HfTa2B2C2 (space group P-6m2, hexagonal) by r2SCAN -> crystal density 13.14 g/cc, formation energy ΔE_cp relative to the most competing phases 30 meV/atom, cohesive energy 7.95 eV/atom, electronic DOS g(E_F) 0.18 per eV per atom
magnesium iron oxide (MgFe2O3) (space group C2/c, monoclinic), neutral vacancy on the iron sublattice (V_Fe) by r2SCAN+U -> ΔM_tot per vacancy 4 μB
Hf16Ni31HgAl16 intermetallic (space group I-4m2, tetragonal) by r2SCAN -> frequency of the softest optical mode at the Brillouin-zone center 40 cm⁻¹, highest Γ-point phonon frequency without LO–TO splitting 318 cm⁻¹
Cu5S3 (space group C2/m), (001) surface by the study of adsorption in HSE06 (starting from r2SCAN's structures) (remark: on one of two sides that nearly tie) -> H adsorption energy (HSE06) -0.23 eV
Zr(TeO3)2 (space group P21/c) by r2SCAN -> optical dielectric constant 3.72, frequency of the softest optical mode at the Brillouin-zone center -1 cm⁻¹, maximum phonon frequency ω_max at Γ (with NAC) 875 cm⁻¹
RbSbO2 (space group C2/c) by r2SCAN -> magnetic moment 0.00 μB per atom
pyrite-type GeO2 by HSE06 -> magnetic moment 0.00 μB per atom
strontium yttrium copper oxide (Sr2YCu3O6) (space group P4/mmm, tetragonal) by r2SCAN -> theoretical minimum vertical gap between the valence and conduction bands 0.88 eV
ordered Zn2Ga0.5Al0.5AsSe2 (space group Pmm2, orthorhombic) by G0W0 with spin-orbit coupling -> theoretical band-gap energy 2.32 eV
LaCu2Si2 (space group I4/mmm) by r2SCAN -> E_f -0.61 eV/atom
RbAl2SbTe2 (space group P-4m2, tetragonal) by HSE06 -> theoretical band-gap energy 1.72 eV
lithium magnesium indium oxide (LiMg3InO5) (space group Cm, monoclinic) by r2SCAN+rVV10 -> E_f -2.60 eV/atom
Mn4ZnC2 (space group Pnma) by r2SCAN -> crystal density 6.83 g/cc, formation energy ΔE_cp relative to the most competing phases 60 meV/atom, cohesive energy 4.27 eV/atom, electronic DOS g(E_F) 0.32 per eV per atom
platinum telluride (Pt3Te8) (space group R-3, rhombohedral) by r2SCAN -> bulk elastic modulus 53 GPa
hafnium mercury boride (Hf3Hg2B4) (space group P-3m1, trigonal) by r2SCAN -> crystal density 13.23 g/cc, formation energy ΔE_cp relative to the most competing phases 8 meV/atom, cohesive energy 5.71 eV/atom, electronic DOS g(E_F) 0.17 per eV per atom
Cs2PtTe2S (space group P-1) by r2SCAN -> dE_g/dT near 300 K (fixed lattice, r2SCAN phonons) -0.750 meV/K
ZnSc2Se4 spinel, temperature: 300, carriers: electrons, doping: 19 by r2SCAN -> n-type power factor anisotropy at 300 K (AMSET, best-axis peak over worst-axis value at the same doping) 1.0, zT_max (n-type, 300 K, assumed κ_lat) 0.14, electron DP constant 1.2 eV, electronic dielectric constant supplied to AMSET 8.0
silver indium sulfide (AgInS2) (space group R-3m, rhombohedral), neutral vacancy on the indium sublattice (V_In) by r2SCAN -> ΔM_tot per vacancy 0.00 μB
NiCuZnAl intermetallic (space group F-43m, cubic) by r2SCAN -> volume 12.1 Å³/atom
Pt4Sn (space group P4/m) by r2SCAN -> bulk elastic modulus 231 GPa
BaGd7Sc8HO15 (space group Cm, monoclinic) by HSE06 -> theoretical band-gap energy 0.77 eV
(101)-oriented SrCaLaCu2ZnSi3 surface (space group C2/m, monoclinic) by r2SCAN -> electron work function 3.54 eV
Mo8Si15P (space group P4mm, tetragonal) by r2SCAN -> volume 13.3 Å³/atom
Pt3InSn5 (space group Imm2), (101) surface by r2SCAN+rVV10 -> surface energy per unit area 0.83 J/m²